Computed values

ordered Hf0.5Ti1.5N [Amm2], hydrogen interstitial (H_i) by DFT-r2SCAN → interstitial hydrogen binding energy 0.48 eV, volume change on inserting one H atom 0.4 Å³, change in the cell's net magnetic moment due to a single hydrogen interstitial 0.00 Bohr magnetons